First-principles data

| formula | system | functional | remark | result |
|---|---|---|---|---|
| MoN/o-ZrO$_2$/MoN stack in short circuit ((001)-oriented Pca2_1 film, Mo-terminated (0001) electrodes) | 8 cation planes thick, NiAs-type MoN strained to fit the film, abrupt single-domain model, polarization counted from cubic fluorite | PBEsol on r²SCAN+rVV10 geometries | the same calculation in HSE06 missed its lab check; the electrode is strained by up to 7.6% | electron barrier (interface that the polarization points away from) 0.88 eV; electron barrier (interface that the polarization points toward) 1.76 eV; hole barrier (interface that the polarization points away from) 2.96 eV; hole barrier (interface that the polarization points toward) 2.08 eV |
| a Ga dangling bond (backed by three N) with added SH near the interface of Al2SiO5 on GaN(0001) | 0.8 Å into the GaN from interface 1, the Ga face, (0001), of GaN against Al2SiO5 | DFT (r2SCAN) | one site in one model; the passivant also bonds to other atoms; its depth differs with its charge; this method missed its lab check | S-H bond length (charge state +2) 1.359 Å; harmonic S-H stretch wavenumber (charge state +2) 2528 cm-1; anharmonic S-H stretch wavenumber (charge state +2) 2419 cm-1; harmonic S-D stretch wavenumber (charge state +2) 1815 cm-1; anharmonic S-D stretch wavenumber (charge state +2) 1759 cm-1 |